Formula  Case  Theory  Remark  Result
surface reaction HCN_ads → CN_ads + H_ads on NiSi(010) terminated by both Ni and Si atoms (axis convention b < a < c)  -  optB88-vdW//rev-vdW-DF2  not checked against measurements  reaction energy with each species adsorbed separately 0.18 eV
bare C54-TiSi2(001)  reaction aniline → C6H6N* + H* (by C-H scission), 1.57 nm² cell  r²SCAN+rVV10  not checked against measurements; the slab has a lower form  reaction energy with the products still adsorbed, referenced to the separated reactants -1.38 eV
the reaction MoO2Br2* + Zn* → MoO2Br* + ZnBr* on Mo(110)  -  rev-vdW-DF2  this method puts whole depositions too far uphill  reaction energy with each species adsorbed separately 0.43 eV
dissociation of adsorbed CH2CH into adsorbed C2H2 and H on Ir(211)  -  optB88-vdW//rev-vdW-DF2  not checked against measurements  reaction energy with each species adsorbed separately -0.27 eV
model SiOCH: methylated a-SiO2, 2.8 Si-CH3 nm⁻², 1.4 OH nm⁻²  reaction Si(OH)(OtBu)3 → C12H27O4Si* + H* (by O-H scission, opening one of the surface's Si-O bonds; Si(OH)(OtBu)3 = tris(tert-butoxy)(hydroxy)silane), 1.45 nm² supercell  optB88-vdW//r²SCAN+rVV10  not checked against measurements; one patch of a glass that a learned potential made; the slab may have a lower form  ΔE_r for forming the adsorbed products from the non-interacting reactants, with the surface annealed -2.06 eV
dissociation of adsorbed NH2N into adsorbed NHN and H on Mo/N-terminated β-Mo2N(001)  -  RPBE//rev-vdW-DF2  not checked against measurements  reaction energy with each species adsorbed separately -0.58 eV
dissociation of adsorbed CH3C(CH)CH3 into adsorbed CH3C(C)CH3 and H on Ru(10-11)  -  rev-vdW-DF2  not checked against measurements  reaction energy with each species adsorbed separately -0.58 eV
the reaction Rh(CH3C(O)CHC(CH2)O)(acac)2* → Rh(acac)2* + CH3C(O)CHC(CH2)O* on Rh(211)  acac: acetylacetonate  RPBE//rev-vdW-DF2  this method puts whole depositions too far uphill  reaction energy with each species adsorbed separately -1.08 eV